First-principles data

With r²SCAN+rVV10, we obtain for Sc2 Se1 Te2 (R-3m) a shear modulus of 22 GPa and a Young's modulus of 55 GPa.

Calculations on Ba1 Cs2 O8 Pb1 V2 (P21) with r2SCAN yield a shear modulus of 14 GPa and a Young's modulus of 35 GPa.

Calculations on Bi4 Ge1 Pb5 Sn1 Te13 (P1) with r2SCAN yield a shear modulus of 19 GPa and a Young's modulus of 45 GPa.

Calculations on FeBe4Al (F-43m) with LDA yield a shear modulus of 148 GPa and a Young's modulus of 343 GPa.